Calculated properties

tetragonal MoPd$_9$Ag$_2$ [#123] was studied in r2SCAN, where its occupation n_4d per Mo atom equals 5.0, its occupied Mo 4d band centre relative to E$_F$ equals -3.18 eV, its occupation n_4d per Pd atom equals 9.3, its occupied Pd 4d band centre relative to E$_F$ equals -2.68 eV, its occupation n_4d per Ag atom equals 9.8 and its occupied Ag 4d band centre relative to E$_F$ equals -4.27 eV.

Within r2SCAN, hexagonal SrIn$_2$N$_2$ [#194] is found to have an atomic volume of 17.6 Å³/atom.

monoclinic Y$_8$MgC$_4$ [#12] was studied in r2SCAN, where its logarithmic volume derivative of the magnetic moment equals 2.69 and its B equals 66.8 GPa.

Pb4FeSb6S14 [P21/c] was studied in r2SCAN, where its T$_{MF}$ equals 72 K, its Weiss temperature equals 72 K and its magnon bandwidth equals 19 meV.

TmCrB4 [Pbam] was studied in r2SCAN, where its average QTAIM charge of Tm equals 1.71 e, its average QTAIM charge of Cr equals 0.89 e and its average QTAIM charge of B equals -0.65 e.

Fe2RuSi [Pmmm] was studied in r2SCAN, where its ε$_2$^inter(0.5 eV) equals 44, its ε$_2$^inter(0.75 eV) equals 31, its ε$_2$^inter(1 eV) equals 31, its ε$_2$^inter(1.25 eV) equals 36, its ε$_2$^inter(1.5 eV) equals 32 and its ε$_2$^inter(2 eV) equals 30.

Within r2SCAN, monoclinic Ni$_2$Cu$_3$Zn$_4$ [#12] is found to have a Ni 3d PDOS at E$_F$ (states/eV/Ni atom) of 0.42, a Cu 3d PDOS at E$_F$ (states/eV/Cu atom) of 0.072 and a Zn 3d PDOS at E$_F$ (states/eV/Zn atom) of 0.008.

CaAcZn2 [Fm-3m] was studied in r2SCAN, where its average QTAIM charge of Ca equals 1.30 e, its average QTAIM charge of Ac equals 1.26 e and its average QTAIM charge of Zn equals -1.28 e.

Within r2SCAN+rVV10, rhombohedral BiAs [#160] is found to have a Bi 6s PDOS at E$_F$ (states/eV/Bi atom) of 0.005, a Bi 6p PDOS at E$_F$ (states/eV/Bi atom) of 0.010, an As 4s PDOS at E$_F$ (states/eV/As atom) of 0.003 and an As 4p PDOS at E$_F$ (states/eV/As atom) of 0.026.

Within r2SCAN, cubic Hf$_6$Ni$_{16}$Si$_7$ [#225] is found to have an optical absorption per unit volume of a small spherical particle in water between 400 and 700 nm of 15 μm²/μm³ and an optical absorption per unit volume of a small spherical particle in water between 700 and 1350 nm of 6.2 μm²/μm³.

monoclinic CuMgMn$_3$O$_8$ [#8] was studied in r2SCAN+U, where its hole effective mass along a equals 1.4 m0 and its m$_h$* (∥ b) equals 4.3 m0.

monoclinic B$_4$H$_{10}$ [#14] was studied in r2SCAN+rVV10, where its E above hull equals 7 meV per atom, its E$_{coh}$ equals 3.52 eV per atom and its mass density equals 0.78 g cm⁻³. When B4H10 (phase not stated) is measured, the density is 0.7 g/cm³ (solid).

Within r2SCAN+U, monoclinic Mg$_2$MnTaO$_6$ [#11] is found to have an electron mass parallel to the b-axis of 0.88 m0, a m$_e$* at 19° from the (100) plane normal of 3.3 m0 and an electron effective mass at 19° from the c axis of 12 m0.

Nb3C2As [P63/mmc] was studied in r2SCAN, where its average QTAIM charge of Nb equals 1.59 e, its average QTAIM charge of C equals -1.85 e and its average QTAIM charge of As equals -1.08 e.

monoclinic RbSbSiS$_4$ [#11] was studied in r2SCAN+rVV10 shifted to the HSE06 gap, where its principal index of refraction at λ = 589 nm with vibration direction 5° from c equals 2.48, its refractive index at 589 nm for light polarized along b equals 2.61 and its principal refractive index at 589 nm (axis close to the bc-plane normal) equals 2.62.

monoclinic La$_8$RuRh$_2$Ir [#10] was studied in r2SCAN, where its occupation n_5d per La atom equals 2.0, its occupied La 5d band centre relative to E$_F$ equals -1.94 eV, its occupation n_4f per La atom equals 0.2, its occupied La 4f band centre relative to E$_F$ equals -2.17 eV, its occupation n_4d per Ru atom equals 7.4 and its occupied Ru 4d band centre relative to E$_F$ equals -2.15 eV.

tetragonal Sc$_5$Co$_2$Bi [#140] was studied in r2SCAN, where its electric field gradient (EFG) V$_{zz}$ at cobalt nuclei equals 4.58 ×10²¹ V/m², its η of the EFG at Co equals 0.06, its abs(C$_Q$) for Co equals 46.5 MHz, its highest NQR transition frequency for Co equals 9.96 MHz, its electric field gradient (EFG) V$_{zz}$ at bismuth nuclei equals 14.3 ×10²¹ V/m² and its η of the EFG at Bi equals 0.50.

monoclinic C$_9$H$_7$N$_7$ [#7] was studied in r2SCAN, where its r2SCAN gap without SOC equals 3.57 eV.

Within r2SCAN+rVV10, hexagonal La$_9$Sb$_{16}$Br$_3$ [#176] is found to have an effective mass of electrons of 0.70 m0.

Within r2SCAN, CaPd12Sn3 [P4/mmm] is found to have a Drude plasma frequency of 2.54 eV, an rms band velocity at the Fermi level of 3.07 ×10⁵ m/s, an electrical resistivity times electron MFP of 27.3 ×10⁻¹⁶ Ω m², a smallest principal plasma frequency of 2.14 eV, a highest plasma frequency ω$_p$ in any direction of 2.72 eV and an electrical resistivity times electron mean free path (ρ·λ) for transport along the best axis of 25.0 ×10⁻¹⁶ Ω m².

Within r2SCAN, hexagonal ScGaO$_3$ [#194] is found to have an electric field gradient (EFG) V$_{zz}$ at scandium nuclei of 4.58 ×10²¹ V/m², a η of the EFG at Sc of 0.00, an abs(C$_Q$) for Sc of 24.4 MHz, a highest NQR transition frequency for Sc of 5.22 MHz, an electric field gradient (EFG) V$_{zz}$ at gallium nuclei of -3.98 ×10²¹ V/m² and a η of the EFG at Ga of 0.00.

Within r2SCAN+rVV10, cubic Fr$_2$RbInI$_6$ [#225] is found to have an average QTAIM charge of Fr of 0.87 e, an average QTAIM charge of Rb of 0.79 e, an average QTAIM charge of In of 1.28 e and an average QTAIM charge of I of -0.64 e.

Heusler Co$_2$MnSb [#225] was studied in r2SCAN with spin–orbit coupling, where its orbital moment of Co for a-axis magnetisation equals 0.038 Bohr magnetons and its orbital moment of Mn for a-axis magnetisation equals 0.015 Bohr magnetons.

Within r2SCAN, monoclinic Y$_2$CuAl$_2$ [#12] is found to have an average Bader volume of Y of 17.6 Å³, an average Bader volume of Cu of 25.2 Å³ and an average Bader volume of Al of 24.0 Å³.